PBE gives triclinic Ga2Al2Se3S3 in #1 (1/1 SL) a hole mass (harmonic mean over directions) of 0.777 m_e.
PBEsol gives cubic CaH2 in #225 (remark: doubtful) a longitudinal speed of sound in a polycrystal of 7.034 km/s, a transverse speed of sound in a polycrystal of 4.233 km/s and an elastic Debye temperature of 594.9 K.
r²SCAN+D3(BJ) predicts that a freestanding sheet of MoSTe has a calculated smallest direct gap of 1.521 eV.
LDA predicts that a sheet of Sb2Se2Te (two layers, parallel, Se over Se) has a calculated band gap of 0.36 eV.
PBE+D3(BJ) predicts that a sheet of BiSbTe3 (remark: doubtful) has an electron affinity of 4.20 eV.
AM05 gives hexagonal AlSbO4 in #186 (remark: doubtful: it includes the strain energy of another functional's geometry) a formation energy of -1.74 eV per atom.
r2SCAN predicts that monoclinic Zn2SeS in #8 has a mean distance from Se to its 4 nearest neighbours of 2.435 Å.
PBEsol+D3(BJ) predicts that a freestanding sheet of InS (bilayer, parallel stacking, S over In) has a calculated smallest direct gap of 1.314 eV.
HSE06@PBE gives In2Al2SbAsP2 in Pmm2 (2 + 2 superlattice) a calculated band gap of 0.95 eV.
LDA gives orthorhombic TaRuRhCo in #47 a calculated band gap of 0.00 eV.
PBE gives monoclinic Hf5Ti5Nb2 in #7 (2/2 SL) a volume of 19.6 Å³ per atom.
AM05 predicts that CuPt-type Ga2AsSb has a density of states within about 0.4 eV of the Fermi level of 0.029 states/eV per atom.
MACE-MPA-0 (machine-learned potential) predicts that Cd2Sn2SSe2Te in Pmm2 (2 + 2 superlattice) has a highest zone-centre vibration of the computed cell of 163.5 cm⁻¹.
PBEsol predicts that trigonal LiScSeS in #156 (2/2 SL) has a hole mass (harmonic mean over directions) of 0.675 m_e.
PBEsol predicts that cubic perovskite LaGaO3 has a formation energy of -2.73 eV per atom.
PBE predicts that orthorhombic K4Ag2AsP in #38 (1/1 SL) has a formation energy of -0.39 eV per atom.
PBEsol+D3(BJ) gives InGaAl2As3Sb in P1 (1 + 1 superlattice) (remark: doubtful: it includes the strain energy of another functional's geometry) a formation energy of -0.20 eV per atom.
PBE predicts that monoclinic Ru2GeSi in #4 has a volume of 14.0 Å³ per atom.
GFN1-xTB (tight binding) predicts that WS2 in P63/mmc has a bulk modulus of 63 GPa. Measurements on it find a bulk modulus of 61 GPa.
revPBE gives Sn2SeS in Pmc21 a mean electron effective mass of 0.18 electron masses.
PBE+D3 predicts that LaSiGe in I-4m2 (1 + 1 superlattice) has a density of states within about 0.4 eV of the Fermi level of 0.459 states/eV per atom.
HSEsol gives a freestanding sheet of BiSbSe2Te (bilayer, parallel stacking, Se over Sb) a calculated band gap of 1.03 eV.
WC gives BaSrMn2O6 in P-6m2 (1 + 1 superlattice) a largest spin moment on one atom of 2.554 μB.
PET-OMat-S (machine-learned potential) gives trigonal NbMoCSi in #156 a volume of 13.3 Å³ per atom.